DFT results

[HSEsol] titanium monosulfide (TiS) (space group P6₃/mmc, No. 194): electronic DOS in a window of about ±0.2 eV centered on the Fermi energy = 0.336 states/eV per atom, average electron speed at the Fermi level = 3.294 10⁵ m/s
[PBEsol] rock-salt niobium carbide (space group Fm3̄m, No. 225), -1% equibiaxial strain in (110): electronic DOS in a window of about ±0.2 eV centered on the Fermi energy = 0.354 states/eV per atom, average electron speed at the Fermi level = 8.214 10⁵ m/s, directionally averaged bare plasma frequency = 7.640 eV, directionally averaged resistivity–mean free path product = 7.040 10⁻¹⁶ Ω m², energy difference ΔE with respect to the unstrained lattice = 4.389 meV/atom, avg. in-plane stress (+ = tension) = -6.607 GPa
[PBEsol] Pt₂Cs₃FrH₄ (space group Amm2, No. 38): average high-frequency dielectric constant = 5.296, static refractive index n(0) averaged over directions = 2.301
[PBEsol] Zn₂Cu₂Ca₃P₄ (space group P3̄m1, No. 164), uniaxial strain ε = -3% along [0001]: energy difference ΔE with respect to the unstrained lattice = 4.725 meV/atom, tension-positive uniaxial stress = -2.834 GPa
[evGW0@PBEsol] tellurium disulfide (TeS₂) (space group C2, No. 5), (100) biaxial strain, ε_∥ = +3.6%, ε_⊥ = 0: calculated energy gap = 1.71 eV
[r²SCAN] Ti3NbC2 (space group R-3m): formation energy per atom = -0.72 eV per atom
[PBEsol] Mg₂GeSiAs₄ (space group I4̄2m, No. 121): formation energy per atom = -0.19 eV per atom
[r²SCAN] In₂NAs (space group R3m, No. 160): lowest q = 0 optical phonon frequency ν_opt (minus sign if imaginary) = 54.49 cm⁻¹
[HLE16] Cu₂CaSiSe₄ (space group I4̄2m, No. 121), in the unit cell of CaCu₂SiS₄: average high-frequency dielectric constant = 5.939, static refractive index n(0) averaged over directions = 2.437
[PBEsol] InLaSi₂ (space group P3̄m1, No. 164), -1.5% equibiaxial strain in (112̄0): lowest q = 0 optical phonon frequency ν_opt (minus sign if imaginary) = 61.97 cm⁻¹
[LDA] BaMg2PtSi (space group I4mm): electronic DOS in a window of about ±0.2 eV centered on the Fermi energy = 0.465 states/eV per atom
[LDA] Be₂MgTe₃ (space group Cc, No. 9): calculated min. direct gap = 2.311 eV